Formula; Space group; Method; Remark; Formation energy [eV/atom]
MoNTi; P31m; revTPSS; doubtful: it includes the strain energy of another functional's geometry; -0.96